Simulation summary

We ran LDA on Li3Cd (space group Fm-3m) (+1.5% uniaxial strain along [111], other dimensions held) and found that its strain energy is 0.765 meV per atom and its tension-positive uniaxial stress is 0.939 GPa.

When InGaSSe (space group P-6m2) (-1% biaxial strain in the (0001) plane) is calculated with PBE+D3(BJ), the strain energy is 1.690 meV per atom and the mean in-plane stress σ∥ (positive = tensile) is -1.019 GPa.

When a 2D sheet of TiHf4Se10 (+1% biaxial strain in its plane) is calculated with PBEsol, the strain energy is 1.870 meV per atom and the mean in-plane 2D stress (positive = tensile) is 0.827 N/m.

We ran PBEsol on rhombohedral SnGeTe2 (space group #166) (+0.8% biaxial strain in the (0001) plane) and found that its strain energy is 0.875 meV per atom and its mean in-plane stress σ∥ (positive = tensile) is 0.651 GPa.